{"formula": "As2BaMg2O8", "sg": "R-3, rhombohedral", "xc": "DFT (r2SCAN)", "orientationally averaged effective hole mass (harmonic average) [mₑ]": 1.966}
{"formula": "Rb3K2AgO2Te", "sg": "P-4m2", "xc": "hybrid DFT (HSE06)", "remark": "doubtful", "orientationally averaged effective hole mass (harmonic average) [mₑ]": 1.923}
{"formula": "I5Li3Rb2", "sg": "C2/m, monoclinic", "xc": "DFT (LDA)", "orientationally averaged effective hole mass (harmonic average) [mₑ]": 0.860}
{"formula": "BiInS5Sr2", "sg": "Cmc21, orthorhombic", "xc": "DFT (r2SCAN)", "orientationally averaged effective hole mass (harmonic average) [mₑ]": 0.691, "highest Gamma-point phonon wavenumber of the calculated cell [cm-1]": 359.9}
{"formula": "BaCl5FSi", "sg": "I4mm, tetragonal", "xc": "DFT (r2SCAN)", "remark": "doubtful", "orientationally averaged effective hole mass (harmonic average) [mₑ]": 2.655}
{"formula": "Pt4Si3SnTi4", "sg": "I-42m, tetragonal", "xc": "OFR2", "orientationally averaged effective hole mass (harmonic average) [mₑ]": 0.726}
{"formula": "BeCu2SnSe2S2", "sg": "C2", "xc": "DFT (LDA)", "orientationally averaged effective hole mass (harmonic average) [mₑ]": 0.185, "mixing energy relative to BeCu2SnSe4 and BeCu2SnS4 in the I-4 structure [meV/atom]": 7.110}
{"formula": "S4Se4Sn3Ti", "sg": "P3m1, trigonal", "xc": "rev-vdW-DF2", "remark": "doubtful: the gap is so narrow that the bands may be inverted", "orientationally averaged effective hole mass (harmonic average) [mₑ]": 0.469}
{"formula": "Cs2S2Se", "sg": "Cmc21, orthorhombic", "xc": "DFT-PBEsol", "orientationally averaged effective hole mass (harmonic average) [mₑ]": 2.261, "GH [GPa]": 8.16, "polycrystalline Young's modulus (Hill) [GPa]": 20.49, "Poisson's ratio from the Hill-averaged bulk and shear moduli": 0.255, "longitudinal wave velocity of the polycrystalline aggregate [km s⁻¹]": 2.465, "aggregate shear-wave velocity VS [km s⁻¹]": 1.413}
{"formula": "BaCaIP", "sg": "R3m, rhombohedral", "xc": "AM05", "remark": "doubtful", "orientationally averaged effective hole mass (harmonic average) [mₑ]": 0.806}
{"formula": "Cd2Cl7Na3", "sg": "I4/mmm, tetragonal", "xc": "DFT (r2SCAN)", "remark": "doubtful", "orientationally averaged effective hole mass (harmonic average) [mₑ]": 2.106}
{"formula": "CdInGaSiO6", "sg": "R3", "xc": "DFT (r2SCAN)", "remark": "doubtful", "orientationally averaged effective hole mass (harmonic average) [mₑ]": 2.235}
{"formula": "CsF6ScZn", "sg": "P312, trigonal", "xc": "DFT (LDA)", "remark": "doubtful", "orientationally averaged effective hole mass (harmonic average) [mₑ]": 5.944}
{"formula": "Br2CdF2Rb2", "sg": "I4/mmm, tetragonal", "xc": "DFT-PBEsol", "remark": "doubtful", "orientationally averaged effective hole mass (harmonic average) [mₑ]": 2.082}
{"formula": "InN2Sc", "sg": "P3m1, trigonal", "xc": "rSCAN", "remark": "doubtful", "orientationally averaged effective hole mass (harmonic average) [mₑ]": 0.576}
{"formula": "RbKBi2F8", "sg": "C2/m", "xc": "DFT-PBEsol", "remark": "doubtful", "orientationally averaged effective hole mass (harmonic average) [mₑ]": 3.282}
{"formula": "Br2OSr2", "sg": "Ibam, orthorhombic", "xc": "DFT-PBEsol", "remark": "doubtful", "orientationally averaged effective hole mass (harmonic average) [mₑ]": 2.129}
{"formula": "CdMgSeTe", "sg": "I212121, orthorhombic", "xc": "DFT-PBEsol", "orientationally averaged effective hole mass (harmonic average) [mₑ]": 0.305, "GH [GPa]": 13.62, "polycrystalline Young's modulus (Hill) [GPa]": 37.01, "Poisson's ratio from the Hill-averaged bulk and shear moduli": 0.358, "longitudinal wave velocity of the polycrystalline aggregate [km s⁻¹]": 3.622}
{"formula": "RbLiO", "sg": "F-43m", "xc": "DFT-PBEsol", "remark": "doubtful", "orientationally averaged effective hole mass (harmonic average) [mₑ]": 2.814}
{"formula": "Hg3S2Te", "sg": "C2, monoclinic", "xc": "DFT (r2SCAN)", "orientationally averaged effective hole mass (harmonic average) [mₑ]": 1.032}
{"formula": "LiScSe2", "sg": "P-3m1, trigonal", "xc": "DFT (r2SCAN)", "orientationally averaged effective hole mass (harmonic average) [mₑ]": 0.394}
{"formula": "Li5O4Y", "sg": "C2/m, monoclinic", "xc": "r2SCAN+D3(BJ)", "orientationally averaged effective hole mass (harmonic average) [mₑ]": 1.322}
{"formula": "CsKScBiS4", "sg": "P2/m", "xc": "DFT-PBEsol", "orientationally averaged effective hole mass (harmonic average) [mₑ]": 0.768, "GH [GPa]": 27.03, "polycrystalline Young's modulus (Hill) [GPa]": 67.92, "Poisson's ratio from the Hill-averaged bulk and shear moduli": 0.257, "longitudinal wave velocity of the polycrystalline aggregate [km s⁻¹]": 4.313}
{"formula": "SSe4TeZn6", "sg": "P3m1, trigonal", "xc": "r2SCAN+rVV10", "orientationally averaged effective hole mass (harmonic average) [mₑ]": 0.325}